- bare rutile GeO2(110), ordered monolayer of the alcohol C18H38O (R-OH → RO* + H*, R = octadecyl, H* on a surface anion), 4.2 molecules per nm², 3 per cell: BEEF-vdW on rev-vdW-DF2 geometries (remark: not checked against measurements; sensitive to the slab's thickness; protons moved, so the layer isn't quite the equation's product) energy of reaction per attached molecule starting from the unfunctionalised substrate and the gas (negative if downhill) -1.87 eV
- InGaZnO4 (P2/m), W_In–Mg_Zn complex, Ga and Zn ordered in rows, charge +1, spin 1, on the In site with 6 O at a mean 2.19 Å, about C1 symmetry, nucleus: W with 6 O at 2.02 to 2.12 Å, part of the defect and with the most spin: DD-PBE0 on HSE06 geometries (remark: transition-metal guests' couplings missed their lab check; sensitive to the k-mesh; rough, as it's sensitive to the k-mesh; the orbital term is left out, and may be large; the isotropic part lacks core polarization) axial hyperfine parameter b for ¹⁸³W (with A∥ = a + 2b) 16.8 MHz
- β-Ga2O3 (C2/m), F_O–Be_Ga complex, in its lowest form at each charge: HSE06 (remark: not checked against measurements) ΔEf (q = 0) at a hydrostatic volume change ΔV/V0 = -1.5% -104 meV, ΔEf (q = 0) at a hydrostatic volume change ΔV/V0 = +1.5% 95 meV, strain-induced shift in formation energy under -2% in-plane biaxial strain on (001), charge state q = 0 -354 meV, strain-induced shift in formation energy under +2% in-plane biaxial strain on (001), charge state q = 0 327 meV, ΔEf (q = 0) at -1% strain under uniaxial stress along [100] -39 meV, ΔEf (q = 0) at +1% strain under uniaxial stress along [100] 38 meV
- β-Si3N4(0001) with 6.0 NH2/nm² and 6.0 NH/nm², band of the antisymmetric Si-N stretch of NH bonded to two Si (the higher in wavenumber of 2 such; one mode per cell) at the reacting site after the step N-H* + Si(nPr)Cl3 → N-Si(nPr)Cl2* + HCl, 1.5 nm² cell: rev-vdW-DF2 (remark: not checked against measurements; the product may have lower forms) IIR per cell (E ⊥ surface) 100 km/mol
- hydroxylated α-quartz SiO2(0001) with 9.7 geminal Si–OH per nm², band of the umbrella of CH3 bonded to Si (3 modes per cell) at the reacting site after the step O-H* + SiMe3(NMe2) → O-SiMe3* + HNMe2, 1.4 nm² cell: PBEsol (remark: such values missed their lab check in r2SCAN+rVV10; the product may have lower forms) harmonic band position averaged over modes with intensities as weights 1210 cm-1
- amorphous HfO2 between W(110) electrodes with 6.2 more O per nm², O atom (bonded to 2 W at 2.14 to 2.15 Å and 2 Hf at 2.26 to 2.40 Å; 3.1 Å from the defect's centre; 1.5 Å into the amorphous HfO2 from the electrode's outer plane) at N on O's site (1.3 Å outside the electrode's outer plane) in a stack: r²SCAN ΔSCF (remark: atoms' shifts narrowly missed their lab check; one small model of the interface; the stack has a lower, rebuilt form) EB(O 1s, with defect) − EB(O 1s, same atom without defect) 0.17 eV
- a shorted capacitor of wurtzite Al0.67Sc0.33N (0001) between Al(111) electrodes, 8 cation planes thick, ordered alloy with zigzag chains of the rarer cation, fcc Al strained to fit the film, abrupt single-domain model, polarized from bottom to top, with one N vacancy in the layer of cation plane 3 from the bottom, one per 55 Å², neutral cell: r²SCAN+rVV10 (remark: not checked against measurements; an electrode reconstructed) post-relaxation distance from the vacant lattice site to the closest Sc 2.07 Å, post-relaxation distance from the vacant lattice site to the closest Al 1.90 Å
- gaseous ZrCl(NMe2)2, name: chlorobis(dimethylamido)zirconium: binary-encounter-Bethe (BEB) theory on G0W0 levels//ωB97X-D3(BJ) (remark: not checked against measurements) electron-impact total ionization cross section (TICS) at 8 eV 0.442 Å², electron-impact total ionization cross section (TICS) at 10 eV 1.26 Å², electron-impact total ionization cross section (TICS) at 12 eV 2.55 Å², electron-impact total ionization cross section (TICS) at 15 eV 5.54 Å², electron-impact total ionization cross section (TICS) at 20 eV 11.3 Å², electron-impact total ionization cross section (TICS) at 30 eV 19.2 Å²
- SiMe2(NMe2)2 adsorbed on bare Pt(111), coverage 0.94 per nm², intact: rev-vdW-DF2 (remark: the same calculation in r2SCAN+rVV10 missed its lab check) Ead (negative values indicate attraction to the surface) -1.64 eV
- H3O⁺-assisted cleavage of the Si–N bond by HF in water for the SiF3-NHSi(CH3)3 cluster model of SiCN, 3 further explicit waters, etchant at 1 mol/L, its parts already together, associative path: ωB97M-V/C-PCM//B3LYP-D4 (remark: this method missed its lab check; no saddle was found, so a constrained structure stands in for it) Gibbs free energy of the first transition state (Si-F bond formation and H transfer) relative to the separated reactants at 25 °C 39.5 kJ mol⁻¹
- B2H6 on fluorinated r-SnO2(110) with terminal and bridging F densities of 4.7 and 4.7 nm⁻², coverage 0.78 per nm², intact: RPBE-D3//r²SCAN+rVV10 (remark: not checked against measurements; depends on the slab's thickness; at best metastable, as a reacted form is lower in r2SCAN+rVV10) Ead (negative values indicate attraction to the surface) -0.24 eV
- perovskite BaTiO3 with 1 Bi_Ba and 1 Li_Ba substitutions in 8 formula units, lowest arrangement found, stress-free, space group P4mm, pseudocubic axes a ≤ b ≤ c: LDA (remark: the same calculation in PBEsol on the r2SCAN+rVV10 structure missed its lab check) a-axis high-frequency permittivity ε∞ 6.32, ion-clamped dielectric constant along b 6.32, high-frequency dielectric constant along c 5.70